Computed values

Within r2SCAN meta-GGA, B1 Mg8 Ni4 (Fd$\bar{3}$m, #227) is found to have a bare plasma frequency ω$_{pl}$ of 3.31 eV, an rms Fermi velocity ⟨v_F²⟩^(1/2) of 4.86 ×10⁵ m/s and a figure of merit ρ$_{0λ}$ of 22.8 ×10⁻¹⁶ Ω m². Al1 B8 Ta3 (P6/mmm, #191) was studied in r2SCAN meta-GGA, where its bare plasma frequency ω$_{pl}$ equals 6.06 eV, its rms Fermi velocity ⟨v_F²⟩^(1/2) equals 7.45 ×10⁵ m/s, its figure of merit ρ$_{0λ}$ equals 10.6 ×10⁻¹⁶ Ω m², its lowest Drude plasma frequency equals 5.05 eV, its highest plasma frequency ω$_{p}$ in any direction equals 6.51 eV and its ρ$_{0λ}$ along the best axis equals 9.03 ×10⁻¹⁶ Ω m². Al8 Au4 Ge1 La1 (I4/mmm, #139) was studied in r2SCAN meta-GGA, where its bare plasma frequency ω$_{pl}$ equals 4.22 eV, its rms Fermi velocity ⟨v_F²⟩^(1/2) equals 7.49 ×10⁵ m/s, its figure of merit ρ$_{0λ}$ equals 22.4 ×10⁻¹⁶ Ω m², its lowest Drude plasma frequency equals 3.20 eV, its highest plasma frequency ω$_{p}$ in any direction equals 4.64 eV and its ρ$_{0λ}$ along the best axis equals 18.8 ×10⁻¹⁶ Ω m². Ag2 Mg3 P4 Zn2 (P$\bar{3}$m1, #164) was studied in r2SCAN meta-GGA, where its bare plasma frequency ω$_{pl}$ equals 1.37 eV, its rms Fermi velocity ⟨v_F²⟩^(1/2) equals 3.85 ×10⁵ m/s, its figure of merit ρ$_{0λ}$ equals 109 ×10⁻¹⁶ Ω m², its lowest Drude plasma frequency equals 0.73 eV, its highest plasma frequency ω$_{p}$ in any direction equals 1.60 eV and its ρ$_{0λ}$ along the best axis equals 82.6 ×10⁻¹⁶ Ω m². Within r²SCAN+U+rVV10, Ag1 Cl5 Cu1 Tl2 (Cmc2$_{1}$, #36) is found to have a bare plasma frequency ω$_{pl}$ of 1.14 eV, an rms Fermi velocity ⟨v_F²⟩^(1/2) of 1.56 ×10⁵ m/s, a figure of merit ρ$_{0λ}$ of 64.0 ×10⁻¹⁶ Ω m², a lowest Drude plasma frequency of 0.35 eV, a highest plasma frequency ω$_{p}$ in any direction of 1.57 eV and a ρ$_{0λ}$ along the best axis of 35.9 ×10⁻¹⁶ Ω m². Within r2SCAN meta-GGA, Au2 Ga3 Mg3 Pd1 (P$\bar{6}$2m, #189) is found to have a bare plasma frequency ω$_{pl}$ of 5.70 eV, an rms Fermi velocity ⟨v_F²⟩^(1/2) of 7.93 ×10⁵ m/s, a figure of merit ρ$_{0λ}$ of 13.5 ×10⁻¹⁶ Ω m², a lowest Drude plasma frequency of 5.53 eV, a highest plasma frequency ω$_{p}$ in any direction of 5.78 eV and a ρ$_{0λ}$ along the best axis of 13.0 ×10⁻¹⁶ Ω m². Within r2SCAN meta-GGA, C2 Hf4 In1 Te1 (P$\bar{6}$m2, #187) is found to have a bare plasma frequency ω$_{pl}$ of 3.15 eV, an rms Fermi velocity ⟨v_F²⟩^(1/2) of 6.32 ×10⁵ m/s, a figure of merit ρ$_{0λ}$ of 32.5 ×10⁻¹⁶ Ω m², a lowest Drude plasma frequency of 1.60 eV, a highest plasma frequency ω$_{p}$ in any direction of 3.69 eV and a ρ$_{0λ}$ along the best axis of 24.1 ×10⁻¹⁶ Ω m². Within r2SCAN meta-GGA, YPt3 (P63/mmc) is found to have a bare plasma frequency ω$_{pl}$ of 4.04 eV, an rms Fermi velocity ⟨v_F²⟩^(1/2) of 3.51 ×10⁵ m/s, a figure of merit ρ$_{0λ}$ of 12.0 ×10⁻¹⁶ Ω m², a lowest Drude plasma frequency of 3.90 eV, a highest plasma frequency ω$_{p}$ in any direction of 4.11 eV and a ρ$_{0λ}$ along the best axis of 11.6 ×10⁻¹⁶ Ω m². Within r2SCAN meta-GGA, Au4 Pd3 Sr2 (Fmmm, #69) is found to have a bare plasma frequency ω$_{pl}$ of 3.87 eV, an rms Fermi velocity ⟨v_F²⟩^(1/2) of 6.31 ×10⁵ m/s, a figure of merit ρ$_{0λ}$ of 21.9 ×10⁻¹⁶ Ω m², a lowest Drude plasma frequency of 3.36 eV, a highest plasma frequency ω$_{p}$ in any direction of 4.48 eV and a ρ$_{0λ}$ along the best axis of 19.8 ×10⁻¹⁶ Ω m². Within r2SCAN meta-GGA, Bi2 Mg8 Rh1 (C2/m, #12) is found to have a bare plasma frequency ω$_{pl}$ of 3.61 eV, an rms Fermi velocity ⟨v_F²⟩^(1/2) of 5.91 ×10⁵ m/s, a figure of merit ρ$_{0λ}$ of 24.0 ×10⁻¹⁶ Ω m², a lowest Drude plasma frequency of 3.32 eV, a highest plasma frequency ω$_{p}$ in any direction of 3.81 eV and a ρ$_{0λ}$ along the best axis of 22.6 ×10⁻¹⁶ Ω m². Al1 In1 Ti6 (P$\bar{6}$m2, #187) was studied in r2SCAN meta-GGA, where its bare plasma frequency ω$_{pl}$ equals 1.60 eV, its rms Fermi velocity ⟨v_F²⟩^(1/2) equals 2.02 ×10⁵ m/s, its figure of merit ρ$_{0λ}$ equals 42.6 ×10⁻¹⁶ Ω m², its lowest Drude plasma frequency equals 1.52 eV, its highest plasma frequency ω$_{p}$ in any direction equals 1.76 eV and its ρ$_{0λ}$ along the best axis equals 36.2 ×10⁻¹⁶ Ω m². Within r2SCAN meta-GGA, In5 La1 Ni2 (Immm, #71) is found to have a bare plasma frequency ω$_{pl}$ of 4.49 eV, an rms Fermi velocity ⟨v_F²⟩^(1/2) of 6.95 ×10⁵ m/s, a figure of merit ρ$_{0λ}$ of 17.8 ×10⁻¹⁶ Ω m², a lowest Drude plasma frequency of 3.88 eV, a highest plasma frequency ω$_{p}$ in any direction of 4.78 eV and a ρ$_{0λ}$ along the best axis of 15.8 ×10⁻¹⁶ Ω m². Within r2SCAN meta-GGA, Sc12Co6Ga (Im-3) is found to have a bare plasma frequency ω$_{pl}$ of 1.34 eV, an rms Fermi velocity ⟨v_F²⟩^(1/2) of 1.46 ×10⁵ m/s, a figure of merit ρ$_{0λ}$ of 43.9 ×10⁻¹⁶ Ω m² and a current spin polarization of -59 %. Within r2SCAN meta-GGA, Co1 Cu1 La4 (P2$_{1}$/m, #11) is found to have a bare plasma frequency ω$_{pl}$ of 2.63 eV, an rms Fermi velocity ⟨v_F²⟩^(1/2) of 2.73 ×10⁵ m/s, a figure of merit ρ$_{0λ}$ of 21.1 ×10⁻¹⁶ Ω m², a lowest Drude plasma frequency of 2.32 eV, a highest plasma frequency ω$_{p}$ in any direction of 3.12 eV and a ρ$_{0λ}$ along the best axis of 15.3 ×10⁻¹⁶ Ω m². Within r2SCAN meta-GGA, Fe3 Ge2 (R$\bar{3}$m, #166) is found to have a bare plasma frequency ω$_{pl}$ of 2.20 eV, an rms Fermi velocity ⟨v_F²⟩^(1/2) of 2.22 ×10⁵ m/s, a figure of merit ρ$_{0λ}$ of 24.3 ×10⁻¹⁶ Ω m², a lowest Drude plasma frequency of 1.36 eV, a highest plasma frequency ω$_{p}$ in any direction of 2.52 eV and a ρ$_{0λ}$ along the best axis of 19.3 ×10⁻¹⁶ Ω m². Within r2SCAN meta-GGA, Sc5TiAl6 (Immm) is found to have a bare plasma frequency ω$_{pl}$ of 2.01 eV, an rms Fermi velocity ⟨v_F²⟩^(1/2) of 2.56 ×10⁵ m/s, a figure of merit ρ$_{0λ}$ of 35.3 ×10⁻¹⁶ Ω m², a lowest Drude plasma frequency of 1.90 eV, a highest plasma frequency ω$_{p}$ in any direction of 2.09 eV and a ρ$_{0λ}$ along the best axis of 33.1 ×10⁻¹⁶ Ω m².